First-principles data

In3AlAs3Sb (space group Pmm2), at 2 GPa; HSE06; mean atomic volume: 27 A^3/atom